Computed values

Q: What does PBE-D4 give for Ni(bipyridine)[Pt(CN)4]?
A: The SO₂ binding energy is 68.5 kJ mol⁻¹, the N₂O binding energy is 28.8 kJ mol⁻¹, the density is 1.41 g cm⁻³ and the D_f is 3.9 Å.